{"formula": "Sc5In2O2", "sg": "Imma", "case": "(021) surface", "xc": "DFT (r2SCAN)", "surface energy σ [J m⁻²]": 1.08}
{"formula": "ordered Cd₀.₈Zn₀.₂S", "sg": "Cmc2₁", "case": "(310) face", "xc": "DFT (r2SCAN)", "surface energy σ [J m⁻²]": 0.45}
{"formula": "GaPSe₂S₂", "sg": "C2", "case": "(221̄) face", "xc": "DFT (r2SCAN)", "surface energy σ [J m⁻²]": 0.36}
{"formula": "Pd7InGa2", "sg": "I4/mmm", "case": "(103) surface", "xc": "r2SCAN+rVV10", "surface energy σ [J m⁻²]": 1.67}
{"formula": "Ba₂LaO₃", "sg": "Immm", "case": "(103) face", "xc": "DFT (r2SCAN)", "surface energy σ [J m⁻²]": 0.48}
{"formula": "Na₂Y₂O(BO₃)₂", "sg": "P2₁/c", "case": "(111) face", "xc": "DFT (r2SCAN)", "surface energy σ [J m⁻²]": 1.02}
{"formula": "CuSn₂As₃", "sg": "Cc", "case": "(001) face", "xc": "DFT (r2SCAN)", "surface energy σ [J m⁻²]": 0.66}
{"formula": "Ag₂HgSiTe₃Se", "sg": "Cm", "case": "(111̄) face", "xc": "r2SCAN+rVV10", "surface energy σ [J m⁻²]": 0.38}
{"formula": "Hägg carbide (Fe₅C₂)", "case": "(310) face", "xc": "DFT (r2SCAN)", "surface energy σ [J m⁻²]": 1.95}
{"formula": "BiCuTe2", "sg": "Pnma", "case": "(013) surface", "xc": "DFT (r2SCAN)", "surface energy σ [J m⁻²]": 0.26}
{"formula": "HfZr₂Co₉", "sg": "R3̄m", "case": "(011̄8) face", "xc": "DFT (r2SCAN)", "surface energy σ [J m⁻²]": 2.32}
{"formula": "Zr4AsTe5", "sg": "C2/m", "case": "(100) surface", "xc": "DFT (r2SCAN)", "surface energy σ [J m⁻²]": 0.05}
{"formula": "Hf₂ZrN₄", "sg": "Cmcm", "case": "(001) face", "xc": "r2SCAN+rVV10", "remark": "may be polar", "surface energy σ [J m⁻²]": 2.23}
{"formula": "YNbNi₂Sn₂", "sg": "R3m", "case": "(0001) face, nonmagnetic calculation", "xc": "DFT (r2SCAN)", "remark": "may be polar", "surface energy σ [J m⁻²]": 1.42}
{"formula": "Y₅GeS₄", "sg": "I4/m", "case": "(001) face", "xc": "DFT (r2SCAN)", "surface energy σ [J m⁻²]": 0.71}
{"formula": "BaSr₂UN₄", "sg": "Fmm2", "case": "(101) face", "xc": "DFT (r2SCAN)", "remark": "may be polar", "surface energy σ [J m⁻²]": 0.76}
{"formula": "Sr₃(BO₃)P", "sg": "P6₃/mmc", "case": "(112̄0) face", "xc": "r2SCAN+rVV10", "surface energy σ [J m⁻²]": 0.97}
{"formula": "In₂SiTe", "sg": "I4̄2d", "case": "(110) face", "xc": "r2SCAN+rVV10", "surface energy σ [J m⁻²]": 0.64}
{"formula": "Sr2Si5N8", "sg": "Cc", "case": "(001) surface", "xc": "r2SCAN+rVV10", "remark": "may be polar", "surface energy σ [J m⁻²]": 2.25}
{"formula": "MgAg₅", "sg": "Cmmm", "case": "(151) face", "xc": "DFT (r2SCAN)", "surface energy σ [J m⁻²]": 1.02}
{"formula": "Sc₈C₂N₃", "sg": "C2/m", "case": "(111) face", "xc": "DFT (r2SCAN)", "surface energy σ [J m⁻²]": 1.50}
{"formula": "SiTe", "sg": "Pnma", "case": "(011) face", "xc": "r2SCAN+D4", "surface energy σ [J m⁻²]": 0.16}
{"formula": "V2BC", "sg": "Cmcm", "case": "(101) surface", "xc": "DFT-PBEsol", "surface energy σ [J m⁻²]": 2.58}
{"formula": "Y4Al2O9", "sg": "P21/c", "case": "(011) surface", "xc": "DFT (r2SCAN)", "surface energy σ [J m⁻²]": 1.42}
{"formula": "PrYCo₄", "sg": "F4̄3m", "case": "(100) face", "xc": "DFT (r2SCAN)", "surface energy σ [J m⁻²]": 1.27}
{"formula": "La₂BeO₄", "sg": "Pnma", "case": "(110) face", "xc": "DFT (r2SCAN)", "surface energy σ [J m⁻²]": 0.81}
{"formula": "Ti4GaC2", "sg": "Cmcm", "case": "(130) surface", "xc": "DFT (r2SCAN)", "surface energy σ [J m⁻²]": 1.97}
{"formula": "YVFe11", "sg": "Imm2", "case": "(121) surface", "xc": "DFT (r2SCAN)", "surface energy σ [J m⁻²]": 2.23}
{"formula": "Sc₅GeSe₅", "sg": "C2/m", "case": "(010) face", "xc": "DFT (r2SCAN)", "surface energy σ [J m⁻²]": 0.54}
{"formula": "Ba₂GeP₂", "sg": "P2₁/c", "case": "(221̄) face", "xc": "r2SCAN+rVV10", "surface energy σ [J m⁻²]": 0.65}
{"formula": "Co₂RuAl", "sg": "Fm3̄m", "case": "(311) face", "xc": "DFT (r2SCAN)", "surface energy σ [J m⁻²]": 2.68}
{"formula": "HfNi₂Al₅", "sg": "I4/mmm", "case": "(101) face, nonmagnetic calculation", "xc": "r2SCAN+rVV10", "surface energy σ [J m⁻²]": 2.05}